formula	system	theory	remark	result
hydrogenated amorphous silicon carbide (SiC:H) with 42% H (modelled as Si40C44H60)	reaction Si-Si + NH3 → Si-NH2 + H-Si of one molecule with one Si-Si bond, at one 2.47 Å bond picked for a low transition state, with the attacked Si bonded to 3 C and 1 Si, and the leaving Si to 3 C and 1 Si at angles of 101°, 110° and 119° to the bond	rev-vdW-DF2 on r2SCAN+rVV10 geometries	the same calculation in r2SCAN+rVV10 missed its lab check on reaction energies; the glass is a bond-switching model	Δ$_r$E relative to the infinitely separated molecule and glass, negative if exoergic 0.31 eV
subsurface interstitial O under the Ni-terminated δ-Ni2Si(100) surface	axes b < a < c, the most weakly bound atom of an adsorbed layer of 9.6 O atoms/nm² (5 per cell), with the others left on the surface, most stable site 2.15 to 4.3 Å deep	rev-vdW-DF2	this method missed its lab check on pure metals; reference state: metastable, as a structure with another adatom moved lies lower	ΔE relative to on-surface O 1.67 eV
a-InGaZnO (In:Ga:Zn = 2:1:2)	O atom (bonded to 2 In and 2 Zn; 3.17 Å from the defect) at an O vacancy (charge 0; the missing O was bonded to 1 In, 1 Ga and 1 Zn; nearest metals Ga at 1.5 Å, Zn at 1.6 Å, In at 2.2 Å, Zn at 3.3 Å and Zn at 3.4 Å)	HSE06 on r2SCAN geometries	such values missed their lab check; a learned potential made the glass	¹⁷O quadrupolar coupling constant C_Q 1.83 MHz
layered hexagonal Al$_{0.75}$Sc$_{0.25}$N (layers constrained to be planar) doped with 12.5% Ca on the cation sublattice and charge-compensated by 4.17% vacancies on the N sublattice	fully relaxed Al$_{30}$Sc$_{12}$Ca$_6$N$_{46}$ supercell, one special quasi-random structure	r2SCAN+rVV10	an electronic state is unsure	ECN(Al) 4.3; mean bond length at Al sites 1.960 Å; ECN(Ca) 4.0; mean bond length at Ca sites 2.271 Å; ECN(Sc) 4.7; mean bond length at Sc sites 2.127 Å
the reaction HBr* → Br* + H* on Si-terminated C54-TiSi2(111) precovered with 8.8 Br per nm²	1.36 nm² cell	harmonic transition-state theory on optB88-vdW//rev-vdW-DF2	the same calculation in rev-vdW-DF2 missed its lab check on clean surfaces' barriers; the surface itself rearranges; an adsorbed state may be short-lived; the layer has a lower arrangement that the search missed; the layer rearranges into a higher form than its reference, and a lower one may exist; the search may have missed a lower arrangement of the layer; may include a further rebuilding of the surface; the layer is metastable	log₁₀ of the forward rate constant k$_f$ (s⁻¹) at 200 °C 3.0; log₁₀ of the forward rate constant k$_f$ (s⁻¹) at 300 °C 4.6; log₁₀ of the forward rate constant k$_f$ (s⁻¹) at 400 °C 5.8
Si dangling bond (backed by two N and one O) with P in place of the Si near the interface of SiO2 on Si3N4	in the amorphous Si$_3$N$_4$, 0.7 Å away from interface 2	r²SCAN	one site in one model; the same calculation in HSE06 missed its lab check	(0/-1) charge transition level above the VBM of amorphous Si$_3$N$_4$ 1.89 eV
adsorbed B2 on Mo(110)	-	rev-vdW-DF2	-	minimum adsorbate–surface B–Mo distance 2.12 Å; d_B–B of the adsorbed species 1.59 Å
intermediate of the gas-phase ligand exchange Ru(C2H5)Cp(CO)2 + Al(CH3)3 → Ru(CH3)Cp(CO)2 + Al(C2H5)(CH3)2	2S+1 = 1, both reactant-side and product-side bonds present	PBE0-D3(BJ)//ωB97X-D3(BJ)	not checked against measurements	H − H(separated reactants) at 298 K 104.9 kJ mol⁻¹